Calculated properties

At the ωB97X-D3(BJ) level, gaseous Pt(OH)(acac)⁻ (doublet, anion of: (acetylacetonato)(hydroxo)platinum) shows a net Hirshfeld charge on the Pt atom of 0.00 e, a Hirshfeld charge on the hydroxyl group of -0.42 e, a q_Hirshfeld(acac) of -0.58 e, a Hirshfeld spin population ρ_spin(Pt) of 0.83, a Hirshfeld spin population on the hydroxo ligand of 0.06 and a Hirshfeld spin population of the pentane-2,4-dionato ligand of 0.11.
At the ωB97X-D3(BJ) level, gaseous Pt(CO)3(NMe3) (name: tricarbonyl(trimethylamine)platinum) shows a net Hirshfeld charge on the Pt atom of 0.13 e, a net charge on each carbonyl ligand from Hirshfeld population analysis of -0.08 e and a Hirshfeld fragment charge of NMe3 of 0.11 e.
According to ωB97X-D3(BJ), gaseous PtCpMe3⁺ (doublet, cation of: (cyclopentadienyl)trimethylplatinum) has a net Hirshfeld charge on the Pt atom of 0.58 e, a Hirshfeld fragment charge of Cp of 0.36 e, a lowest net Hirshfeld charge of an individual CH₃ ligand of 0.00 e, a maximum Hirshfeld charge on a single methyl ligand of 0.05 e, a Hirshfeld spin population ρ_spin(Pt) of 0.31 and a Hirshfeld spin on Cp of 0.51.